Calculated properties

At the optB88-vdW level, GeBiSbTe4 (P21/m) (remark: doubtful: it includes the strain energy of another functional's geometry) shows a GeBi2Te4–GeSb2Te4 mixing energy (R-3m endmembers as reference) of -0.267 meV/atom. According to N12, the (100) facet of intermetallic BaMgAg (I4/mmm) (11.8 Å film) has an electronic DOS in a window of about ±0.2 eV centered on the Fermi energy of 0.772 states/eV per atom.